Calculated properties

reduced-density amorphous InGaZnO4 (ρ = 5.53 g cm⁻³), Zn atom (bonded to 3 O and 1 H; to 4 O without the defect; 1.55 Å from the defect) at an O vacancy holding one H (charge +1; as H on metal; the missing O was bonded to 1 In and 2 Zn; nearest metals Zn at 1.5 Å, Zn at 1.6 Å, In at 2.5 Å, Ga at 2.9 Å and Zn at 3.4 Å)
functional: LAK on r²SCAN geometries
remark: such values missed their lab check; a learned potential made the glass
C_Q (e²qQ/h) of ⁶⁷Zn: -27.9 MHz

amorphous multicomponent oxide with In, Ga and Zn cations in a mole ratio of 3:1:2, Zn atom (bonded to 4 O; 3.89 Å from the defect) at interstitial H (charge -1; as H on metal; nearest metals In at 1.8 Å, Ga at 2.2 Å, Zn at 2.3 Å, In at 3.1 Å and In at 3.3 Å)
functional: HSE06 on r²SCAN geometries
remark: such values missed their lab check; a learned potential made the glass; usually not the lowest form at this charge
C_Q (e²qQ/h) of ⁶⁷Zn: 25.8 MHz